Computed values

Crystal & Symmetry & System & Method & Remark & Result & expt. \\
\hline
MgMnSSe & R3m & - & PBEsol & not the ground state & V/N 18.4 Å^3/atom & - \\
Mg$_4$TiSiO$_8$ & P3m1 & - & HSEsol & - & calculated E$_g$^dir 6.224 eV & - \\
SiO$_2$ & P6$_4$22 & +4.5% strain along the [1-100] axis, no transverse cell relaxation & GLLB-SC & - & calculated band gap 9.43 eV & unstrained SiO2 (amorphous): band gap 8.8 eV (photoconductivity threshold taken as the gap) \\
B$_6$N$_5$P & Cm & under biaxial strain of -1% in the (010) plane & r2SCAN & - & lattice constant a 9.891 Å; length of lattice vector b 2.663 Å; c-axis length 6.356 Å; crystallographic density D$_x$ 3.426 g/cc; mean NN distance 1.588 Å; shortest P–X distance (X in the first shell) 1.782 Å & - \\
Ti$_2$NiSi$_6$ & Immm & - & PBEsol & - & crystallographic density D$_x$ 3.969 g/cc; mean NN distance 2.449 Å; lattice constant a 3.459 Å; length of lattice vector b 7.264 Å; c-axis length 10.75 Å; mean bond length between the Ti site and its 8 nearest neighbours 2.608 Å & - \\
TaV2N3 & P-6m2 & - & r2SCAN & doubtful & electronic DOS in a window of about ±0.2 eV centered on the Fermi energy 0.090 states/eV per atom & - \\
Al2SeS & P3m1 & +0.8% biaxial strain in the (0001) plane & LDA & - & energy relative to the unstrained structure 0.933 meV atom⁻¹; average in-plane stress (tensile positive) 0.994 GPa & - \\
SbGaPAs & R3m & - & PBE & - & V/N 28.5 Å^3/atom & - \\
InGaTe2 & I222 & -4.5% biaxial strain in the (001) plane, other dimensions held & PBE & - & softest optical mode frequency at q = 0 (negative if unstable) -42.61 cm⁻¹ & - \\
ReMo$_2$WS$_8$ & P$\bar{6}$m2 & - & LDA & doubtful: it includes the strain energy of another functional's geometry & ΔH$_f$ -1.01 eV per atom & - \\
CdScInO$_4$ & R3m & +3% strain applied along the [0001] axis & r2SCAN & - & CBM effective mass 0.27 m₀ & - \\
PtSi & P2$_1$3 & - & SevenNet-0 (machine-learned potential) & - & softest optical mode frequency at q = 0 (negative if unstable) 15.36 cm⁻¹ & - \\
Si$_2$N$_2$O & Cmc2$_1$ & under biaxial strain of -2% in the (001) plane & PBEsol & - & energy relative to the unstrained structure 9.482 meV atom⁻¹; average in-plane stress (tensile positive) -5.908 GPa & - \\
TiFe$_3$Co$_2$ & Cmmm & - & PET-OMat-S (machine-learned potential) & without LO-TO splitting & maximum zone-center phonon frequency (no LO-TO splitting) 288 cm⁻¹ & - \\
In$_3$P$_2$As & P3m1 & under biaxial strain of -0.75% in the (0001) plane & LDA & - & energy relative to the unstrained structure 1.262 meV atom⁻¹; average in-plane stress (tensile positive) -1.067 GPa & - \\
Li$_2$PdH$_4$ & I4/mmm & under biaxial strain of -1.5% in the (001) plane & PBE & - & lattice constant a 4.767 Å; c-axis length 5.677 Å; crystallographic density D$_x$ 3.200 g/cc; mean NN distance 1.804 Å; shortest Pd–X distance (X in the first shell) 1.644 Å; longest Pd bond length in the first coordination shell 1.644 Å & - \\